First-principles data

* α-cristobalite SiO2 (101) with silanol number αOH = 4.9 nm⁻² (single silanols), C atom (in C5H13O2Si; bonded to 3 H and O; one of 2 alike) of the adsorbed product of the step O-H* + Si(nPr)(OMe)3 → O-Si(nPr)(OMe)2* + MeOH, adsorbed at an areal density of 0.61/nm²: HSE06 ΔSCF on r2SCAN+rVV10 geometries (remark: its lab check passed, but had no case like this; the product may have lower forms) core-level C 1s binding energy (from the vacuum level of the adsorbate-free surface, calibrated to one measured line) 292.31 eV
* first TS in the Si-O bond-breaking reaction of H2PO4⁻(aq) with the SiO2 model cluster Si(OSiH3)F2-OSiH3, 3 further explicit waters, etchant at 1 mol/L, associative path; at this point: Si-O forms: B3LYP-D4/C-PCM Si-O distance (bond to the leaving group) 1.612 Å, magnitude of the imaginary frequency 98 cm-1, Si-O distance (forming bond) 2.395 Å, angle between the forming bond and the bond to the leaving group 80 degrees
* ordered Ga0.125Al0.875N (space group Cm), Zn_Ga defect, chemically ordered alloy: DFT-HSE06 (remark: a lower state may be missing; not checked against measurements) emission width at 300 K (electron capture at charge 0) 0.53 eV
* slab model of the orthorhombic Pca21 ZrO2 (011) surface (free-standing, 8 cation layers), polar axis c, with 1 × (O²⁻ added on the positive face and O²⁻ taken off on the negative face) per 38 Å² cell: r2SCAN+rVV10 (remark: not checked against measurements; it may have no barrier to the lower form; only metastable) mean cation Bader charge in cation layer 1 (counted from the polarization's positive face) 2.57 e, mean cation Bader charge in cation layer 2 (counted from the polarization's positive face) 2.64 e, mean cation Bader charge in cation layer 3 (counted from the polarization's positive face) 2.68 e, mean cation Bader charge in cation layer 4 (counted from the polarization's positive face) 2.68 e, mean cation Bader charge in cation layer 5 (counted from the polarization's positive face) 2.68 e, mean cation Bader charge in cation layer 6 (counted from the polarization's positive face) 2.66 e
* protonolysis reaction In(CH3)3(g) + CH3OH(g) → In(CH3O)(CH3)2(g) + CH4(g): PW6B95-D3(BJ)//ωB97X-D3(BJ) reaction enthalpy at 298 K -72.8 kJ/mol
* alpha-AlF3 (space group R-3c), interstitial Ti: DFT-HSE06 (remark: a lower state may be missing; this method missed its lab check) lowest stable charge -2 e
* perovskite-structured SrTiO3, (001) film at +3% biaxial strain, space group Ima2, pseudocubic axes a ≤ b, single domain at 0 K and fixed strain: DFT-PBEsol (remark: the same calculation in r2SCAN+rVV10 missed its lab check; the cell is polar, so this may be a frozen ferroelectric's response; omits the quantum motion that keeps real SrTiO3 non-polar) lowest principal static permittivity 30.2, middle principal static permittivity 63.1, highest principal static permittivity 69.5
* a-InGaZnO (In:Ga:Zn = 1:3:6), O atom (bonded to 1 Ga and 2 Zn; to 1 Ga and 3 Zn without the defect; 3.52 Å from the defect) at an O vacancy holding two H (charge +2; as one H on metal and a hydroxyl; the missing O was bonded to 1 Ga and 3 Zn; nearest metals Ga at 1.7 Å, Zn at 2.0 Å, Zn at 2.1 Å, Zn at 2.4 Å and Ga at 3.3 Å): LAK on r2SCAN geometries (remark: such values missed their lab check; a learned potential made the glass; includes a lasting rearrangement of the glass) quadrupole coupling C_Q of ¹⁷O 4.29 MHz
* CH3CHCHN(CH2)CH2(ads) → CH2CHCHN(CH2)CH2(ads) + H(ads) on Si-terminated NiSi2(111): harmonic transition-state theory on r2SCAN+rVV10//rev-vdW-DF2 (remark: the same calculation in rev-vdW-DF2 missed its lab check on barriers) log10 of the forward rate constant in s⁻¹ (200 °C) 0.7, log10 of the forward rate constant in s⁻¹ (300 °C) 2.9, log10 of the forward rate constant in s⁻¹ (400 °C) 4.4, log10 of the backward rate constant in s⁻¹ (300 °C, per site at unit coverages) 7.4
* polar orthorhombic (Pca21) Hf0.5Zr0.5O2 with Lu on 18.8% of the cation sites and compensating vacancies on 4.69% of the O sites, stress-free, one quasi-random Hf13Zr13Lu6O61 cell: DFT-HSE06 (remark: not checked against measurements; the polar phase is strongly distorted) lattice constant a 5.246 Å, lattice constant b 5.088 Å, lattice constant c 5.129 Å
* YNi2Ge2 (space group I4/mmm): DFT-PBEsol (remark: not checked against measurements) electron-phonon coupling constant λ 0.438, transport electron-phonon coupling constant λ_tr (along a) 0.517, transport electron-phonon coupling constant λ_tr (along c) 0.427, logarithmic average phonon energy ω_log 12.7 meV
* AlCl3 adsorbed on bare Ti(0001), coverage 0.84 per nm², intact: vdW-DF2 (remark: the same calculation in r2SCAN+rVV10 missed its lab check; may include a change of the slab's magnetic state; at best metastable, as a reacted form is lower in r2SCAN+rVV10) adsorption energy (against half a free Al2Cl6 molecule) -2.30 eV
* CoAl (space group Pm-3m), freestanding 0.41-nm-thick (111)-oriented thin film, 5-layer slab, Al-terminated on both sides: RPBE on rescaled PBEsol geometries density of states at the Fermi level 1.83 states/(eV atom)
* the gas-phase dissociation YCl3(SMe2) → YCl2(SMe2) + Cl: PBE0-D3(BJ)//ωB97X-D3(BJ) (remark: not checked against measurements) bond dissociation energy at 0 K 5.67 eV
* Cl loss from SiCl3OH* to give SiCl2OH* and Cl* on the Si-terminated (10-11) facet of hexagonal-phase MoSi2: harmonic transition-state theory on rev-vdW-DF2 (remark: this method missed its lab check on barriers) log10 of the forward rate constant in s⁻¹ (200 °C) 2.1, log10 of the forward rate constant in s⁻¹ (300 °C) 3.8, log10 of the forward rate constant in s⁻¹ (400 °C) 5.0, log10 of the backward rate constant in s⁻¹ (300 °C, per site at unit coverages) -4.6, log10 of the reaction probability per collision from the gas (300 °C) -8.4
* a-In-Ga-O (cation ratio In:Ga = 1:1), O atom (neighbours Ga at 1.87 Å (which has 5 O), In at 2.09 Å (6 O), In at 2.19 Å (4 O), In at 2.40 Å (6 O); 3.54 Å from the defect) at an O vacancy (charge +1; the missing O was bonded to 2 In and 1 Ga; nearest metals In at 2.0 Å, In at 3.0 Å, Ga at 3.1 Å, Ga at 3.2 Å and Ga at 3.3 Å): HSE06 on r2SCAN geometries (remark: a learned potential made the glass; this form is never the stable one in HSE06) net s spin on the atom (in its PAW sphere) 0.009 electrons, net p spin on the atom (in its PAW sphere) 0.059 electrons
* gaseous GeMe2⁺, doublet, cation of: dimethylgermanium: ωB97X-D3(BJ) zero-point energy 1.943 eV
* splitting of Si(CH3)2(OH)–OH (a cluster mimicking low-k organosilica) at the Si–O bond by HF under aqueous conditions, with 3 extra explicit water molecules and 1 M etchant, via an associative route: LC-ωPBE-D3(BJ)/SMD//B3LYP-D4 (remark: this method missed its lab check) Gibbs energy of the reactant complex relative to the separated reactants (25 °C) 21.1 kJ/mol, Gibbs energy of the first transition state relative to the separated reactants (Si-F forms and 3 H transfers, 25 °C) 88.8 kJ/mol, Gibbs energy of the intermediate relative to the separated reactants (adduct, 25 °C) 89.1 kJ/mol, Gibbs energy of the product complex relative to the separated reactants (25 °C) -0.4 kJ/mol
* the gas-phase reaction SbH2Br → SbH2 + Br: PBE0-D3(BJ) bond dissociation enthalpy at 298 K 266.9 kJ/mol, reaction entropy at 298 K and 1 bar 119 J/(mol K)
* substitutional N on the O site in the TiN(001)/m-ZrO2(010)/TiN(001) MIM stack, O-rich by 5.5 per nm², in monoclinic ZrO2, 10.0 Å from the outermost electrode layer at interface 1, site with 3 Zr nearest neighbours, areal density 9.2×10¹³ cm⁻²: LAK (remark: one site in one model; not checked against measurements) formation energy at the electrode's Fermi level (against N2 molecules and O2 molecules) 4.18 eV
* surface reaction H2O* → OH* + H* on the Ni-terminated δ-Ni2Si(100) surface (axes b < a < c): rev-vdW-DF2 O-H distance in the transition state (breaking bond) 1.38 Å, magnitude of the transition state's imaginary frequency (rigid slab) 961 cm-1, net Bader charge on the adsorbate in the transition state -0.43 e, zero-point correction to the forward barrier -0.19 eV
* excess oxygen atom in a-Ta50C25N25, single cell, highest saddle point on the lowest-barrier percolation path, Ta neighbors at 1.94, 2.16 and 2.17 Å, no ZPE correction: PBEsol on rescaled r2SCAN geometries (remark: not checked against measurements; a most stable site has a host atom moved to another place, and a lower one may have been missed; for H in metallic glasses such barriers are mostly above the measured ones; a learned potential made the glass) activation energy of diffusion 2.56 eV
* amorphous InGaZnO4 (cooled at 270 K/ps), O atom (bonded to 1 In, 1 Ga and 2 Zn; 3.42 Å from the defect) at interstitial H (charge +1; as a hydroxyl; nearest metals Zn at 2.6 Å, Zn at 2.6 Å, Zn at 2.7 Å, In at 2.9 Å and Ga at 3.1 Å): DFT-r2SCAN (remark: such values missed their lab check; a learned potential made the glass) quadrupole coupling C_Q of ¹⁷O -3.35 MHz, field-gradient asymmetry η 0.88
* surface-chlorinated monoclinic HfO2(-111) (Cl coverage: 9.2 atoms/nm²), reaction Hf(C2H5)* + 3 Cl* → Hf vacancy + HfCl3(C2H5)(g) at a top Hf atom (originally bonded to 4 O and 3 Cl), periodic surface cell, 1.31 nm² in area: HSE06-D3(BJ)//r2SCAN+rVV10 (remark: not checked against measurements; includes the strain of a crowded layer; may include a rearrangement of the surface) desorption energy of the etch product 1.93 eV